At the r2SCAN on HSE06 geometries level, a Mg–Mn defect pair (Mg_Ga–Mn_Ga) in gallium(III) nitride (GaN) (charge +1, spin 1, about Cs symmetry, nucleus: Ga with 4 N at 1.92 to 2.03 Å, 3.2 Å from the atom with the most spin, mean of 2 alike) (remark: the isotropic part lacks core polarization; in a test radical the isotropic part was over 25% off the all-electron value) shows a ⁶⁹Ga isotropic hyperfine coupling of 27.2 MHz and a dipolar hyperfine coupling T(⁶⁹Ga) (A∥ = A_iso + 2T) of 2.14 MHz.
At the DD-PBE0 on HSE06 geometries level, a Ca–vacancy defect pair (Ca_Ga–V_Ga) in monoclinic gallia (charge -1, spin 1/2, on the Ga site with 4 O at a mean 1.84 Å and the Ga site with 6 O at a mean 2.00 Å, about C1 symmetry, nucleus: Ga with 6 O at 1.93 to 2.18 Å, 2.18 Å from the atom with the most spin) (remark: the isotropic part lacks core polarization) shows a ⁶⁹Ga isotropic hyperfine coupling of -12.0 MHz and a dipolar hyperfine coupling T(⁶⁹Ga) (A∥ = A_iso + 2T) of 1.87 MHz.